Simulation summary

* LaMn2BSi2 (P4/mmm), N substituting for B, 1 in 4: r2SCAN meta-GGA (remark: doubtful: the cells may be in different spin or electronic states, so their differences needn't come from the stated change) substitutional energy -1.92 eV
* Cu₂Au₃Zr₃ (P6̄2m), Hf dopant on a Zr site (Hf_Zr), 1 in 9: SG4 (remark: doubtful: it includes the strain energy of another functional's geometry) substitutional energy 0.02 eV
* Sc₆Mg₂C (Fm3̄m), B dopant on a C site (B_C), 1 in 4: r2SCAN meta-GGA substitutional energy 1.24 eV
* KGeTe3 (P-1), Sr substituting for K, 1 in 6: r2SCAN+SOC (remark: doubtful: it includes the strain energy of another functional's geometry) substitutional energy -0.87 eV
* WTaSSe₃ (Cm), Sb dopant on a Se site (Sb_Se) (site 1 of 6), 1 in 12: rev-vdW-DF2 (remark: doubtful: it includes the strain energy of another functional's geometry) substitutional energy 1.91 eV
* Pd₃SrSi (C2/m), Pt dopant on a Pd site (Pt_Pd) (12-fold site), 1 in 18: OFR2 (remark: doubtful: it includes the strain energy of another functional's geometry) substitutional energy -0.31 eV
* SnPbLi₂S₂Se₂ (C2), As dopant on a S site (As_S), 1 in 8: DFT (PBEsol) substitutional energy 2.24 eV
* Ta₂TiZrSi₈ (C2), Nb dopant on a Ta site (Nb_Ta), 1 in 6: PET-OMat-S (machine-learned potential) substitutional energy -0.36 eV
* LaIr (P63/mmc), Sr substituting for La, 1 in 16: DFT (PBEsol) substitutional energy 1.50 eV
* Y6SiS5 (C2/m), In substituting for Y (site 1 of 2), 1 in 18: DFT (PBEsol) substitutional energy 3.48 eV
* ordered LaIn₀.₅Ga₀.₅ (P4/mmm), Zn dopant on a Ga site (Zn_Ga), 1 in 8: HSE06 hybrid DFT substitutional energy 0.46 eV
* CuNb₂O₆ (copper niobate) (P1̄), Au dopant on a Cu site (Au_Cu), 1 in 4: HSE06 hybrid DFT (remark: not the ground state) substitutional energy 2.30 eV
* Al₅W (P6₃22), Ir dopant on an Al site (Ir_Al) (site 3 of 3), 1 in 30: r2SCAN meta-GGA substitutional energy -0.83 eV
* wollastonite-type calcium metagermanate, Au dopant on a Ge site (Au_Ge) (site 2 of 3), 1 in 6: vdW-DF-C09 (remark: doubtful: it includes the strain energy of another functional's geometry) substitutional energy 6.50 eV
* LiNbO₂ (lithium niobite) (P6₃/mmc), Sb dopant on a Li site (Sb_Li), 1 in 8: r2SCAN meta-GGA substitutional energy 8.41 eV
* Ba3ZrTi2O9 (Amm2), F substituting for O (next to 1 Ti), 1 in 18: r2SCAN+D3(BJ)-ATM substitutional energy -0.27 eV
* ordered InP₀.₅As₀.₅ (P3m1), Sb dopant on a P site (Sb_P) (site 3 of 4), 1 in 12: OFR2 (remark: doubtful: it includes the strain energy of another functional's geometry) substitutional energy 0.41 eV
* Al₂Fe₅Si (Fmmm), In dopant on a Si site (In_Si), 1 in 4: DFT (PBEsol) (remark: doubtful) substitutional energy 3.41 eV
* Mg5PdZn2 (Fmmm), Cu substituting for Pd, 1 in 4: DFT (PBEsol) substitutional energy 1.42 eV
* Ga₄BaO₇ (Pmn2₁), Cd dopant on a Ga site (Cd_Ga) (site 1 of 2), 1 in 16: AM05 (remark: doubtful: it includes the strain energy of another functional's geometry) substitutional energy 4.50 eV
* Y8SiSe3S4 (R-3m), Cl substituting for Se, 1 in 6: PET-MAD-S 1.6 (machine-learned potential) substitutional energy 0.93 eV
* ZnPd₇Sb₂As₂ (C2/m), In dopant on a Zn site (In_Zn), 1 in 4: HSE06 hybrid DFT substitutional energy -0.70 eV
* Al₃Ru₂ (I4/mmm), Pb dopant on a Ru site (Pb_Ru), 1 in 18: HSE06 hybrid DFT (remark: doubtful: it includes the strain energy of another functional's geometry) substitutional energy 3.89 eV
* A15 triniobium aluminide (Pm3̄n), Pb dopant on a Nb site (Pb_Nb), 1 in 24: AM05 (remark: doubtful: it includes the strain energy of another functional's geometry) substitutional energy 0.68 eV
* Nb4MoSi3 (C2/c), W substituting for Mo, 1 in 4: DFT (PBEsol) substitutional energy 0.23 eV
* ZrHfAsP (P6₃mc), Nb dopant on a Zr site (Nb_Zr), 1 in 8: PET-OMAD-S (machine-learned potential) substitutional energy 1.34 eV
* RuNbZrC (P6̄m2), Ti dopant on a Nb site (Ti_Nb), 1 in 8: r2SCAN+SOC (remark: doubtful: it includes the strain energy of another functional's geometry) substitutional energy -0.48 eV
* Pb₃Li₈ (C2/m), Ge dopant on a Pb site (Ge_Pb) (14-fold site), 1 in 9: MACE-MPA-0 (machine-learned potential) substitutional energy 0.01 eV
* 1T-palladium ditelluride, Se dopant on a Te site (Se_Te), 1 in 36: vdW-DF3-opt1 (remark: doubtful: it includes the strain energy of another functional's geometry) substitutional energy 0.10 eV
* ZrAgCu (P-6m2), Nb substituting for Zr, 1 in 12: DFT (PBEsol) (remark: doubtful) substitutional energy 0.63 eV
* InNa₅S₄ (P2₁/m), Sn dopant on an In site (Sn_In), 1 in 4: MACE-MPA-0 (machine-learned potential) substitutional energy 0.72 eV
* Al₇Ag (Fm3̄m), Sn dopant on an Al site (Sn_Al) (next to 2 Ag and 10 Al), 1 in 28: MS-B86bl (remark: doubtful: it includes the strain energy of another functional's geometry) substitutional energy 0.54 eV